Compound  Case  Theory  Remark  In 1s binding energy shift without final-state effects, relative to the In average in the defect-free film [eV]  Change in the atom's initial-state In 1s binding energy on introducing the defect [eV]
InGaZnO4 in the amorphous phase  In atom (bonded to 5 O; 2.62 Å from the defect) at an O vacancy holding two H (charge 0; as two H on metals; the missing O was bonded to 3 In and 1 Zn; nearest metals In at 1.8 Å, Zn at 2.0 Å, In at 2.2 Å, In at 2.6 Å and Ga at 3.5 Å)  r2SCAN  not checked against measurements; a learned potential made the glass; includes a lasting rearrangement of the glass; with the core hole its sign may differ  0.32  -0.11